DFT results

| formula | symmetry | theory | theoretical band gap E_g [eV] | measured |
|---|---|---|---|---|
| ilmenite sodium bismuthate(V) | R-3, No. 148 | QSGW | 4.25 | band gap = 2.6 eV |
| Ra4TiAs4 | P-43n, No. 218 | hybrid DFT (HSE06) | 1.62 | - |
| LaCuW2O8 | P-1, No. 2 | DD-r2SCANH with spin-orbit coupling | 3.07 | - |
| Na2Ni7O14 | P-1 | r2SCANh | 1.45 | - |
| La24Al7RhO48 | Cm | hybrid DFT (HSE06) | 2.12 | - |
| PdZn15Sn16Sb16P16 | P1, No. 1 | r2SCAN+rVV10 | 0.06 | - |
| TlY3N2 | P63/mmc, No. 194 | hybrid DFT (HSE06) | 0.00 | - |
| Ca2Ge7O16 | P-4b2, No. 117 | evGW0 | 6.33 | optical gap = 5.5 eV (powder, diffuse reflectance) |